First-principles data

Crystal & System & Method & Remark & Trap energy ET − EV for the +1/-1 transition, with respect to the a-Si₃N₄ valence band [eV] \\
\hline
Si dangling bond (backed by three N) near the interface of SiO2 on Si3N4 (model 2) & 5.4 Å from interface 1 on the amorphous Si₃N₄ side & r2SCAN & one site in one model; the defect moves or rebonds away from this site; the same calculation in HSE06 missed its lab check & 0.86 \\